Computed values

compound  symmetry  theory  volume per atom [Å3/atom]
Ca3Zn3Al  C2/m  DFT-r2SCAN  24